alpha-Al2O3 (space group R-3c, #167), V_Al-H_i complex
functional: HSE06
remark: the host may rearrange around v_Al–H_i(-4); v_Al–H_i(-4) may not be converged
metastable transition level ε(-3/-4) measured from the VBM: 5.83 eV
metastable transition level ε(-3/-4) measured down from the CBM: 2.28 eV